the reaction MoF6* + B* → MoF5* + BF* on Mo(321) precovered with 16.2 B per nm² (1.11 nm² cell) was studied in r2SCAN+rVV10//rev-vdW-DF2 (remark: the same calculation in rev-vdW-DF2 missed its lab check on clean surfaces' barriers; the search may have missed a lower arrangement of the layer; the clean surface's value is doubtful; it binds differently on the clean surface), where its ΔΔE_TS (covered − clean, each vs. gas phase) equals 2.06 eV. A C atom (in C12H33N4Zr; bonded to 3 H and C; C-C 1.53 Å; one of 3 alike) of reacted Zr(NEtMe)4 (turned into C12H33N4Zr (with H from the slab, on O)) on β-Si3N4(0001) termination carrying 6.0 OH + 6.0 NH per nm² (adsorption density 0.67 nm⁻²) was studied in r2SCAN+rVV10 (remark: the surface is metastable, as it has a lower form; other products may be lower), where its C–H bond length equals 1.09 Å and its height above the topmost non-hydrogen atom of the adsorbate-free surface equals 6.4 Å. Within PBE0-D3(BJ) on r2SCAN+rVV10 geometries, the reaction Nb-O + CH3OH → Nb-OCH3 + H-O of one molecule with one Nb-O bond in non-crystalline Nb2O5 (scission of a representative 2.15 Å bond, with 6 O around the attacked niobium and 3 Nb around the leaving oxygen, whose other bonds lie 118° and 131° from it) (remark: the same calculation in r2SCAN+rVV10 missed its lab check on reaction energies; a learned potential made the glass; other bonds change too; the search is unsure in glasses with a metal; the attacked bond doesn't fully break) is found to have an energy of reaction from the separated gas molecule and glass, negative when energetically favored of 0.85 eV. Within HSE06, Al on Ga's site next to Mn on Ga's site in wurtzite GaN [P63mc] (charge +1, spin 3/2, about C1 symmetry, nucleus: Ga with 4 N at 1.93 to 2.00 Å, 3.19 Å from the atom with the most spin) is found to have a ⁶⁹Ga quadrupolar coupling constant C_Q of 16.7 MHz, a η of 0.37, a spin-up minus spin-down electron count in the atom's Voronoi cell of 0.009 electrons, a PAW-sphere s spin population of the atom of 0.004 electrons and a l = 1 component of the spin population in the atom's PAW sphere of 0.007 electrons. a free-standing HfO2 slab (parent phase: tetragonal P42/nmc, orientation: (110), cation layers: 12) (clean slab, indexed to a 3.6 × 3.6 × 5.2 Å bulk cell) was studied in r2SCAN+rVV10 (remark: not checked against measurements; it may have no barrier to the lower form; only metastable), where its surface stress f along the 5.04 Å cell axis (f > 0 for tension) equals 1.80 N/m and its diagonal component of the surface stress tensor perpendicular to the 5.04 Å lattice vector (tension taken as positive) equals 6.11 N/m. Al-site Hf paired with Al-site Zr in α-alumina (charge +1, spin 1/2, about C3 symmetry, nucleus: Hf with 6 O at 2.00 to 2.13 Å, part of the defect, 2.75 Å from the atom with the most spin) was studied in DD-PBE0 on HSE06 geometries (remark: hardly checked against measurements for such a metal; the orbital term is left out, and may be large; the isotropic part lacks core polarization), where its isotropic component of the ¹⁷⁷Hf hyperfine tensor equals 2.29 MHz and its ¹⁷⁷Hf anisotropic hyperfine parameter b (A∥ = a + 2b) equals 3.95 MHz. Within ωB97M-V/SMD//B3LYP-D4 with no outer waters, the [Zn(C6H5N3)2(H2O)4]²⁺ complex in water (octahedral, singlet, ligand bound by 2 ring N, protonated at ring N ×2; ligand, in any protonation state: benzotriazole) is found to have a Wiberg bond index (WBI) for Zn–N(ligand ring) of 0.14 and a Wiberg bond index between zinc and the aqua ligand of 0.10. Within harmonic transition-state theory on rev-vdW-DF2, SiH2I2(a) → SiH2I(a) + I(a) on Si-terminated TaSi2(10-12) predosed to a coverage of 9.2 Cl atoms/nm² (periodic surface cell of 1.53 square nanometres) (remark: this method missed its lab check on clean surfaces' barriers; the surface itself rearranges; the layer rearranges into a higher form than its reference, and a lower one may exist; the layer has a lower arrangement that the search missed; the barrier may be too high, as the path starts above the reactants' lowest state; counts from the reactant's rearranged layer; the top may be too high, as its layer is in a higher form than the reactant's; may include a further rebuilding of the surface; the layer is metastable; DFT didn't follow the whole path) is found to have a log10 of the backward rate constant in site⁻¹ s⁻¹ at 300 °C and unit coverages of 0.1. Interstitial Pt in zinc-blende ZnSe [F-43m] was studied in G0W0@r2SCAN + r2SCAN relaxation energies (remark: a lower state may be missing; spin-orbit coupling matters here, and is left out; less sure for a partly filled d or f shell; a charge may not be stable; the host's gap may be too narrow; not converged with the cell's size; not checked against measurements), where its (+/2+) charge transition level above the VBM equals 0.38 eV. Within RPBE on r2SCAN geometries, Fe diffusing by the vacancy mechanism in hexagonal tantalum diboride [#191] (occupying the Ta lattice site, associated with a missing Ta atom) (remark: not checked against measurements) is found to have a solute–vacancy binding energy (positive = attractive) of -0.09 eV. one Ru adatom on 0.25 ML S/Pt(111) was studied in RPBE (remark: not checked against measurements; the added element's arrangement is assumed), where its lowest-barrier direction's hop activation energy equals 0.451 eV. An O self-interstitial in hexagonal lanthanum oxide [#164] (net magnetization 0 μB (q = +2), 1 μB (q = +1), metastable geometry for q = +1) was studied in HSE06 (remark: one charge is never the lowest (negative U); from an extrapolated curve; such values missed their lab check), where its relaxation energy in charge state +2, from the equilibrium geometry of charge state +1 equals 2.52 eV, its Huang-Rhys parameter for charge state +2, from the relaxed geometry of charge state +1 equals 40, its relaxation energy in charge state +1, from the equilibrium geometry of charge state +2 equals 4.16 eV and its Huang-Rhys parameter for charge state +1, from the relaxed geometry of charge state +2 equals 170.